According to r2SCAN, NaPrO2 (I41/amd) has a mean atomic volume of 15 Å³ per atom.
At the PBEsol level, the (010) surface of SrCuInSe3 (P21/m) (4.0 Å film) shows a γ_surf of 0.4 J/m2.
At the PBEsol level, MgScPt6 (P4/mmm) shows a mean atomic volume of 15 Å³ per atom.
According to r²SCAN+SOC, a neutral Pd vacancy (next to 2 Mg, 8 Pd and 2 Pt) in Mg2Pt3Pd8 (P-1) (26-atom cell, from the pure elements) (remark: doubtful: it includes the strain energy of another functional's geometry) has an E_f of 1.2 eV.